r2SCAN-D4/SMD//B3LYP-D4 predicts that the aqueous cleavage of the Si-H bond of Si(SiH3)3-H (a cluster model of silicon) by HF (4 further explicit waters, etchant at 1 mol/L, an alternative to the lowest path found, direct path with no adduct) (remark: this method missed its lab check) has a Gibbs energy of activation at 25 °C taken as the largest increase from the reactants or any preceding minimum of 87.2 kJ/mol. harmonic transition-state theory on r2SCAN+rVV10//rev-vdW-DF2 predicts that the elementary step CH3OH* → CH2OH* + H* on F-covered Ir(211) with 12.8 preadsorbed F atoms per nm² (A = 1.09 nm²) (remark: the same calculation in rev-vdW-DF2 missed its lab check on clean surfaces' barriers) has a log10 of the rate constant of the forward reaction in s⁻¹ at 200 °C of 8.4, a log10 of the rate constant of the forward reaction in s⁻¹ at 300 °C of 9.1, a log10 of the rate constant of the forward reaction in s⁻¹ at 400 °C of 9.6 and a common logarithm of the rate constant of the back reaction in s⁻¹ per site, at 300 °C and unit coverages of 9.5. r2SCAN meta-GGA predicts that chlorine incorporated in place of oxygen in an amorphous oxide of In, Ga and Zn in the atomic ratio 1:3:6 (O position, pre-defect bond distances (Å): 1.85 (Ga), 1.96 (Zn), 2.05 (Zn), 2.63 (In)) (remark: a learned potential made the glass; not checked against measurements; one site in one model) has a Fermi level, counted upwards from the conduction band minimum, at which the ion takes two electrons and parts into a neutral O vacancy and a distant ion (charge +1) of 0.64 eV. r2SCAN meta-GGA predicts that Fe_Al in rhombohedral lanthanum aluminum oxide (total spin moment of 5 μB in the 0 charge state and 4 μB in the -1 charge state) (remark: such values missed their lab check) has an E_rel (q = 0, from the q = -1 geometry) of 0.90 eV, a S (q = 0, from the q = -1 geometry) of 21, a ħΩ (charge 0, 0/-1 configuration coordinate) of 35 meV, an E_rel (q = -1, from the q = 0 geometry) of 0.87 eV, a S (q = -1, from the q = 0 geometry) of 20 and a ħΩ (charge -1, 0/-1 configuration coordinate) of 34 meV. r2SCAN ΔSCF predicts that an In atom (neighbours O at 2.09, 2.15, 2.15, 2.19, 2.20 and 2.22 Å; nearest metal In at 3.07 Å; 2.77 Å from the defect) at interstitial H (charge +1; as a hydroxyl; nearest metals In at 2.6 Å, In at 2.6 Å, In at 2.6 Å, In at 2.8 Å and Zn at 2.8 Å) in amorphous oxide of In and Zn in the atomic ratio 5:1 (remark: not checked against measurements; a learned potential made the glass; includes a lasting rearrangement of the glass; without the cell's charged background, about 0.2 eV higher per unit of positive charge) has an In 3d core-level binding energy shift relative to the In average in the defect-free film of -0.36 eV. rev-vdW-DF2 predicts that the band of the antisymmetric Ge-H stretch of GeH3 bonded to Ge (2 modes per cell) at the reacting site after the step GeH4(g) → GeH3* + H* (at two bonded surface atoms (bare Ge and bare Ge)) on otherwise H-terminated Si(110) (simulation cell of 1.3 nm²) (remark: the product may have lower forms) has a ⟨d⟩ of the stretching bonds of 1.541 Å. HSE06 hybrid DFT gives O on As's site near the interface of Al2O3 on As-terminated In0.5Ga0.5As(001) (7.3 Å into the In0.5Ga0.5As from interface 1, the upper As-terminated (001) face of In0.5Ga0.5As against Al2O3, at a site bonded to 2 Ga + 2 In) (remark: one site in one model; shallow levels aren't counted) a stable charge state q for EF anywhere in the In0.5Ga0.5As band gap of 1 e. r2SCAN+rVV10//rev-vdW-DF2 predicts that the reaction hfac* + O* → CF3C(O)CC(CF3)O* + OH* on Rh(100) (hfac: hexafluoroacetylacetonate) (remark: the same calculation in rev-vdW-DF2 missed its lab check; the barrier may be too low, as DFT didn't follow the whole path) has an activation energy relative to the separately adsorbed reactants of 1.28 eV. HSE06-D3(BJ)//r2SCAN+rVV10 gives the etch step (*Ge)3GeBr + H2O(g) → (*Ge)3Ge(OH) + HBr(g) (H2O replacing Br) on Ge(111), with one Br on each top Ge atom (1.25 nm² cell) (remark: r2SCAN+rVV10 missed its lab check on barriers) an activation energy Ea, referenced to the adsorbed state of 1.39 eV, a transition state energy with respect to the separated reactants of 1.25 eV, an energy barrier of the back reaction from the adsorbed products of 0.76 eV and a largest cumulative energy rise from any state to a later one on the reaction and desorption pathway of 1.39 eV. DFT (PBEsol) gives La/Sc co-doped ZrO2 (3.12/3.12 cat.%, antipolar o-phase, Pbca) with 1.56% of its O sites vacant for charge balance (0 GPa, Zr30LaScO63 quasirandom supercell, single configuration) (remark: not checked against measurements) an energy difference from the polar Pca2_1 phase, E − E(Pca2_1) of -10.1 meV per formula unit. ωB97X-D3(BJ) gives the product complex of the gas-phase ligand exchange InCl3 + SiH2I2 → InCl2I + SiH2ClI (singlet) a r(Si–Cl) for the bond made in the reaction of 2.02 Å and a Si-Cl Mayer bond order (bond formed by the reaction) of 1.24. HSE06 ΔSCF on r2SCAN+rVV10 geometries gives a surface Zr atom (bonded to 6 O, and to N of the adsorbate; 1.3 Å below the adsorbate-free surface's top heavy atom) beside intact adsorbed SiH(NMe2)3 on (-111)-oriented monoclinic ZrO2 after surface hydroxylation (4.5 × 10¹⁴ OH/cm² in bridging sites) (adsorbed at an areal density of 0.75/nm²) (remark: its lab check passed, but had no case like this; a bond of the surface opens; less sure for a transition metal in a compound) a Zr 3d5/2 binding energy shift relative to the substrate peak of 0.23 eV. r2SCAN meta-GGA gives the recoil ejection of Cl from the surface of chlorine-modified reconstructed m-HfO2(001), with O replaced by 2 Cl (2.8 per 100 Å²) (Cl knocked outward at 0° to the surface normal, starting 2.26 Å below the highest atom, 3 Cl-Hf bonds to the substrate, 1.06 nm² supercell at 0 K) a mean chlorine-hafnium bond length to the surface before the kick of 2.85 Å, a Bader charge on the kicked Cl atom before the kick of -0.71 e and an average Bader charge on the bonded Hf neighbours prior to recoil of 2.55 e. binary-encounter-Bethe (BEB) theory on Hartree-Fock orbitals with an ωB97M-V threshold gives gaseous AlH(CF3) (name: hydrido(trifluoromethyl)aluminium) (remark: this method missed its lab check) a maximum total electron-impact ionization cross section of 7.42 Å². HSE06 on r2SCAN geometries gives an O atom (bonded to 1 In and 2 Ga at 1.85 to 2.12 Å) in amorphous oxide of In and Ga in the atomic ratio 1:5 (pristine structure from quench run 7) (remark: such values missed their lab check; a learned potential made the glass) an electric quadrupole coupling constant C_Q of the O-17 nucleus of 5.85 MHz. HSE06-D3(BJ)//r2SCAN+rVV10 predicts that the etch step (*O)3Si(OH) + HF(g) → (*O)2SiF(OH) + *OH (HF breaking the Si-O back bond) on a-SiO2 (1.4 free OH nm⁻²) (Si center with Si-O distances of 1.62, 1.63, 1.65 and 1.66 Å before reaction, 1.66 Å bond cleaved, 1.45 nm² simulation cell) (remark: not checked against measurements; one patch of a glass that a learned potential made; one site of one small amorphous model; the surface is metastable, as it has a lower form) has an initial-state adsorption energy Ead (negative for binding) of -0.43 eV. RPBE gives adsorbed Mg cluster of size n = 2 on Pt(111) (lowest-energy geometry found, no chemical reaction with the support) (remark: the same calculation in r2SCAN+rVV10 missed its lab check) an average adatom–adatom binding energy per atom of the cluster, isolated-adatom reference (positive = attractive) of -0.12 eV, a ΔE for detaching one adatom to infinite separation on the surface of -0.24 eV, an energy per atom relative to the bulk metal of -1.20 eV and a binding energy per atom relative to free atoms (positive = bound) of 2.54 eV. r2SCAN + transition-state theory with a kT/h prefactor gives the •Ga≡N3 defect near the interface of SiO2 on polar-face GaN (0.7 Å into the GaN from interface 1, the Ga face, (0001), of GaN against SiO2, total charge 0, reaction: Ga-H → bare Ga + H on a nearby anion) (remark: one path at one site in one model; more than one step, with one saddle converged; not checked against measurements) a decadic logarithm of the forward rate constant in 1/s, corrected for zero-point energy, at 125 °C of -16.8, a decadic logarithm of the forward rate constant in 1/s, corrected for zero-point energy, at 400 °C of -4.4, a log10 k_−1 (k_−1 in s⁻¹, reverse step, ZPE-corrected) at 125 °C of 8.2 and a log10 k_−1 (k_−1 in s⁻¹, reverse step, ZPE-corrected) at 400 °C of 10.3. PBEsol on r2SCAN geometries predicts that Mo_i in amorphous TeO2 (q = +3, mean over supercells) (remark: not checked against measurements; a learned potential made the glass; a lower path may be missing; a saddle is unconfirmed) has an effective migration barrier over 10 Å, measured from the lowest site of 3.66 eV. PBEsol on rescaled r2SCAN geometries predicts that a free-standing 0.72 nm thick (110) film of ScAl in Pm-3m (3 atomic layers, 300 K, current along [1-10]) (remark: not checked against measurements) has a ballistic Landauer conductance per width of 5.36 G₀/nm, a ballistic Landauer conductance per cross-sectional area G/A of 0.585 ×10¹⁵ S/m², a bulk-normalized ballistic conductance per area of 1.53 and a conductivity relative to bulk at the same constant relaxation time of 1.03. r2SCAN + T-matrix and Boltzmann transport predicts that V on Si's site in β-Si3N4 in P63/m (charge +1, no free-carrier scattering, 1e20 defects/cm³, averaged over directions) (remark: this method missed its lab check on dopants that give free carriers; the defect's scattering is probably a little low; this method makes the pure crystal's conductivity far too high) has a phonon thermal conductivity at 200 K of 184 W m⁻¹ K⁻¹, a phonon thermal conductivity at 400 K of 91.5 W m⁻¹ K⁻¹ and a phonon thermal conductivity at 600 K of 61.7 W m⁻¹ K⁻¹. r2SCAN meta-GGA predicts that a Zr_Y-F_O pair in C-type yttrium(III) oxide (charge 0, on the Y site with 6 O at 2.25 to 2.33 Å, atom: Zr with 5 O at 2.07 to 2.41 Å, part of the defect) has a ground-state q_Bader(Zr) of 1.72 e. LAK on r2SCAN geometries predicts that an O atom (bonded to 2 In and 2 Zn; 2.98 Å from the defect) at an O vacancy (charge +2; the missing O was bonded to 2 In and 2 Zn; nearest metals Zn at 2.2 Å, In at 2.5 Å, Zn at 2.6 Å, In at 2.6 Å and Zn at 3.3 Å) in amorphous oxide of In and Zn in the atomic ratio 1:2 (remark: such values missed their lab check; a learned potential made the glass) has an electric quadrupole coupling constant C_Q of the O-17 nucleus of 2.57 MHz. DD-r2SCAN predicts that a V_O-Mg_Hf pair in ordered Hf0.5Zr0.5O2 in Pc, monoclinic (on the O sublattice with 2 Hf and 2 Zr neighbours, average bond length 2.19 Å, total magnetization 1 μB for q = -1 and 0 μB for q = -2, in a metastable structure at q = -1) (remark: such values missed their lab check) has a full width at half maximum of the emission band at 0 K for electron capture at charge -1 of 0.47 eV.